Q: What does r2SCAN give for cubic CaY7 (Fm-3m)?
A: The bulk modulus is 36 GPa.